Computed values

Calculations on AlMe3 adsorbed on bare monoclinic HfO2(-111) (non-dissociative adsorption, θ = 0.76 nm⁻²) with ωB97M-V//r2SCAN+rVV10 (remark: not checked against measurements; counts from the monomer, though the vapour can be largely dimers) yield an adsorption energy, defined as E(adsorbate/surface) − E(surface) − E(free adsorbate) of -2.42 eV.

Calculations on cleavage of the Rh(NH2)2–NH2 bond in gas-phase Rh(NH2)3 with PBE0-D3(BJ)//ωB97X-D3(BJ) (remark: not checked against measurements) yield a 0 K bond dissociation energy of 2.86 eV.